Computed values

transition-state theory on rev-vdW-DF2//r2SCAN+rVV10 (no better than guessing on published processes) run on adsorbate-free Ru(0001) against model SiOCH (methylated a-SiO2, 2.8 Si-bound CH3 and 1.4 OH per square nanometre), initial uptake of tricarbonyl(trimethylenemethane)ruthenium after the inhibitor benzotriazole (100 Pa; a full layer wherever it stays), precursor pressure of 10 Pa (remark: this method missed its lab check on sticking probabilities; first steps on ideal surfaces, not a film's selectivity; one patch of a glass that a learned potential made; the limits are for a further step that takes 1 s or no time; the slab may have a lower form; this approach missed its lab check on selectivity; uptake on Ru(0001) is rough; uptake on SiOCH may be too low) finished: minimum log10 ratio of the uptake rate on Ru(0001) to that on SiOCH at 250 °C = 9.9, minimum log10 ratio of the uptake rate on Ru(0001) to that on SiOCH at 350 °C = 8.2, upper bound on log10 of the uptake-rate ratio, Ru(0001) to SiOCH, at 250 °C = 12.2, upper bound on log10 of the uptake-rate ratio, Ru(0001) to SiOCH, at 350 °C = 12.3